{"formula": "Ag", "sg": "Fm-3m", "case": "W migration by the vacancy mechanism, on Ag's site, paired with a vacancy of Ag", "xc": "r²SCAN", "Q_Bader(W), lowest-energy state [e]": 0.60, "magnetic moment of W in the lowest-energy state [μ_B]": 2.28, "defect relaxation volume in the ground state [Å3]": -5.5, "shortest W–Ag interatomic distance in the most stable configuration [Å]": 2.88}
{"formula": "m-HfO2", "case": "Nb_Hf-La_Hf complex, charge +1, spin 1/2, about C1 symmetry, nucleus: Nb with 7 O at 1.87 to 2.27 Å, part of the defect, 4.62 Å from the atom with the most spin", "xc": "r2SCAN on HSE06 geometries", "remark": "not checked against measurements; the sign means little, as η is near 1", "⁹³Nb quadrupole coupling constant e²Qq/h [MHz]": 72.5}